Simulation summary

At the RPBE//r2SCAN+rVV10 level, the reaction O-Pd(acac)* + N2H4 → O-Pd(NHNH2)* + Hacac (co-reactant's ligand exchange; following O-H* + Pd(acac)2 → O-Pd(acac)* + Hacac; the grafted Pd is bonded to one O and one OH of the surface) on (101) face of α-cristobalite (SiO₂) bearing 4.9 single silanols (≡Si–OH) per square nanometre (calculated in a cell of 1.63 square nanometers) (remark: r2SCAN+rVV10 missed its lab check on barriers; a barrierless path may exist) shows an activation energy Ea measured from the adsorbed state of 1.52 eV, a transition state energy ETS referenced to the non-interacting reactants of 0.38 eV and an E(TS) − E(adsorbed products) of -0.01 eV. At the rev-vdW-DF2 on r2SCAN+rVV10 geometries level, the reaction La-O + NH3 → La-NH2 + H-O of one molecule with one La-O bond in amorphous La2Hf2O7 (at one 2.57 Å bond picked as typical, with the attacked La bonded to 6 O, and the leaving O to 4 La at angles of 97°, 98° and 146° to the bond) (remark: the same calculation in r2SCAN+rVV10 missed its lab check on reaction energies; a learned potential made the glass; other bonds change too; the search is unsure in glasses with a metal; the attacked bond doesn't fully break) shows a product-state energy with the free molecule plus empty glass as the zero of energy (negative = more stable) of 1.05 eV.